Q: What does r2SCAN give for NaCdSb (Pnma)?
A: The compression modulus is 36 GPa.

Q: What does r2SCAN give for Si4P4SeS (Cm)?
A: The modulus of elasticity in shear is 36 GPa and the modulus of elasticity is 86 GPa.

Task: estimate the r2SCAN, from the optical spectrum result for rhombohedral Bi1 Pb1 Te2 (R-3m, #166).
Answer: plasma frequency of the Drude term 6.20 eV

Task: estimate the r2SCAN+rVV10 result for monoclinic Cs1 S6 Sn4 Tl3(20-1) surface (P2_1, #4).
Answer: surface energy per unit area 0.3 J/m2